DFT results

When the (100) surface plane of orthorhombic Hg₂SeTe (space group Pmn2₁) (9.0 Å thick film) is calculated with PBEsol, the ionization energy is 5.08 eV.
When indium incorporated on the germanium sublattice in hexagonal Mn₃SnGe₂ (space group P6/mmm) (1-in-12 replacement) is calculated with r2SCAN, the density of states within about 0.4 eV of the Fermi level is 0.465 states/eV per atom, the spin polarisation near the Fermi level is -22.24 %, the net spin moment of the cell is 41.14 μB and the largest spin moment on one atom is 2.625 μB.
We ran r2SCAN+D3(BJ) on sodium incorporated on the tin sublattice in CdI2-type SnSe₂ (1-in-9 replacement) and found that its substitution energy is 1.36 eV.
We ran r2SCAN+D4 on the (112̄0) surface plane of rhombohedral Cd₃Zn₂SSe₄ (space group R3m) (8.3 Å thick film) and found that its ionization energy is 6.03 eV.
When monoclinic LaPtSi₂ (space group C2/c) is calculated with HISS, the density of states within about 0.4 eV of the Fermi level is 0.286 states/eV per atom.
We ran LDA on the (100) surface plane of tetragonal NaLi₂AgI₄ (space group I4̄2m) (6.6 Å thick film) and found that its electron affinity is 3.08 eV.
We ran r2SCAN on monoclinic Pt₄CoNiCu₈ (space group P2/m) and found that its net moment is 0.17 μB/atom.
When tetragonal Mn₂CoRh₅Al₈ (space group I4/mmm) is calculated with MACE-MPA-0 (machine-learned potential), the bulk modulus is 150 GPa.